Crystal & Symmetry & Functional & Remark & Result \\
\hline
MgPd$_{2}$PtO$_{6}$ & Cmmm, No. 65 & r2SCAN+SOC & The undoped crystal's own electrons and holes change the coefficient by 10 μV/K or more up to 10²⁰ per cm³ at 300 K, up to 10²⁰ at 600 K and up to 10²¹ at 900 K, and the second set's often at heavier doping and lower temperature too. Those values hang on the gap, and on giving electrons and holes the same relaxation time. r2SCAN usually makes a gap too narrow. HSE06 gives these bands a gap of 0.32 eV & undoped conductivity over relaxation time (300 K) 3.4 ×10¹⁸ per Ω m s; undoped conductivity over relaxation time (600 K) 12 ×10¹⁸ per Ω m s; undoped conductivity over relaxation time (900 K) 22 ×10¹⁸ per Ω m s \\
YAuSn & P6$_{3}$mc, No. 186 & r2SCAN+SOC & The undoped crystal's own electrons and holes change the coefficient by 10 μV/K or more up to 10²⁰ per cm³ at 300 K, up to 10²⁰ at 600 K and up to 10²⁰ at 900 K, and the second set's often at heavier doping and lower temperature too. Those values, of which some even have their sign reversed, hang on the overlap, and on giving electrons and holes the same relaxation time. r2SCAN can close a real gap. HSE06 gives these bands no gap & undoped conductivity over relaxation time (300 K) 43 ×10¹⁸ per Ω m s; undoped conductivity over relaxation time (600 K) 45 ×10¹⁸ per Ω m s; undoped conductivity over relaxation time (900 K) 49 ×10¹⁸ per Ω m s \\
ordered YAgTe$_{1.5}$Se$_{0.5}$ & Cm, No. 8 & HSE06+SOC & - & undoped conductivity over relaxation time (600 K) 2.6e-05 ×10¹⁸ per Ω m s; undoped conductivity over relaxation time (900 K) 0.0025 ×10¹⁸ per Ω m s \\
ordered CuBSe$_{0.5}$S$_{1.5}$ & C2, No. 5 & r2SCAN+SOC & - & undoped conductivity over relaxation time (900 K) 9.1e-05 ×10¹⁸ per Ω m s \\
Au$_{3}$GeP$_{7}$ & P2$_{1}$/m, No. 11 & r2SCAN+SOC & The undoped crystal's own electrons and holes change the coefficient by 10 μV/K or more up to 10²⁰ per cm³ at 300 K, up to 10²¹ at 600 K and up to 10²¹ at 900 K, and the second set's often at heavier doping and lower temperature too. Those values hang on the overlap, and on giving electrons and holes the same relaxation time. r2SCAN can close a real gap. HSE06 gives these bands no gap & undoped conductivity over relaxation time (best conducting, 300 K) 29 ×10¹⁸ per Ω m s; undoped conductivity over relaxation time (best conducting, 600 K) 33 ×10¹⁸ per Ω m s; undoped conductivity over relaxation time (best conducting, 900 K) 38 ×10¹⁸ per Ω m s; undoped conductivity over relaxation time (second, 300 K) 28 ×10¹⁸ per Ω m s; undoped conductivity over relaxation time (second, 600 K) 31 ×10¹⁸ per Ω m s; undoped conductivity over relaxation time (second, 900 K) 35 ×10¹⁸ per Ω m s \\
Mg$_{2}$Rh$_{5}$AlB$_{2}$ & P4/mbm, No. 127 & r2SCAN+SOC & The undoped crystal's own electrons and holes change the coefficient by 10 μV/K or more up to 10²¹ per cm³ at 300 K, up to 10²¹ at 600 K and up to 10²¹ at 900 K, and the second set's often at heavier doping and lower temperature too. Those values hang on the overlap, and on giving electrons and holes the same relaxation time. r2SCAN can close a real gap & undoped conductivity over relaxation time (300 K) 350 ×10¹⁸ per Ω m s; undoped conductivity over relaxation time (600 K) 350 ×10¹⁸ per Ω m s; undoped conductivity over relaxation time (900 K) 340 ×10¹⁸ per Ω m s \\
ordered Cd$_{0.5}$Zn$_{0.5}$Te & R3m, No. 160 & r2SCAN+SOC & - & undoped conductivity over relaxation time (600 K) 0.00014 ×10¹⁸ per Ω m s; undoped conductivity over relaxation time (900 K) 0.0072 ×10¹⁸ per Ω m s \\
Ba$_{2}$P$_{7}$Cl & P2$_{1}$/m, No. 11 & r2SCAN+SOC & - & undoped conductivity over relaxation time (900 K) 0.00045 ×10¹⁸ per Ω m s \\
TlLuS$_{2}$ & R$\bar{3}$m, No. 166 & r2SCAN+SOC & - & undoped conductivity over relaxation time (a, 900 K) 0.0021 ×10¹⁸ per Ω m s; undoped conductivity over relaxation time (c, 900 K) 0.0048 ×10¹⁸ per Ω m s \\
monoclinic cobalt diarsenide & - & r2SCAN+SOC & The undoped crystal's own electrons and holes change the coefficient by 10 μV/K or more up to 10¹⁸ per cm³ at 300 K, up to 10²⁰ at 600 K and up to 10²⁰ at 900 K, and the second set's often at heavier doping and lower temperature too. Those values, of which some even have their sign reversed, hang on the gap, and on giving electrons and holes the same relaxation time. r2SCAN usually makes a gap too narrow. HSE06 gives these bands a gap of 0.28 eV & undoped conductivity over relaxation time (best conducting, 300 K) 0.051 ×10¹⁸ per Ω m s; undoped conductivity over relaxation time (best conducting, 600 K) 1.8 ×10¹⁸ per Ω m s; undoped conductivity over relaxation time (best conducting, 900 K) 7.4 ×10¹⁸ per Ω m s; undoped conductivity over relaxation time (second, 300 K) 0.027 ×10¹⁸ per Ω m s; undoped conductivity over relaxation time (second, 600 K) 0.85 ×10¹⁸ per Ω m s; undoped conductivity over relaxation time (second, 900 K) 3.4 ×10¹⁸ per Ω m s \\
Bi$_{2}$SeS$_{2}$ & R$\bar{3}$m, No. 166 & HSE06+SOC & - & undoped conductivity over relaxation time (300 K) 9.4e-06 ×10¹⁸ per Ω m s; undoped conductivity over relaxation time (600 K) 0.016 ×10¹⁸ per Ω m s; undoped conductivity over relaxation time (900 K) 0.23 ×10¹⁸ per Ω m s \\
YAgMgTe$_{3}$ & P2$_{1}$/m, No. 11 & r2SCAN+SOC & The undoped crystal's own electrons and holes change the coefficient by 10 μV/K or more up to 10¹⁸ per cm³ at 600 K and up to 10¹⁹ at 900 K, and the second set's often at heavier doping and lower temperature too. Those values, of which some even have their sign reversed, hang on the gap, and on giving electrons and holes the same relaxation time. r2SCAN usually makes a gap too narrow. HSE06 gives these bands a gap of 0.89 eV & undoped conductivity over relaxation time (best conducting, 300 K) 1.7e-05 ×10¹⁸ per Ω m s; undoped conductivity over relaxation time (best conducting, 600 K) 0.018 ×10¹⁸ per Ω m s; undoped conductivity over relaxation time (best conducting, 900 K) 0.25 ×10¹⁸ per Ω m s; undoped conductivity over relaxation time (second, 300 K) 1.7e-05 ×10¹⁸ per Ω m s; undoped conductivity over relaxation time (second, 600 K) 0.014 ×10¹⁸ per Ω m s; undoped conductivity over relaxation time (second, 900 K) 0.17 ×10¹⁸ per Ω m s \\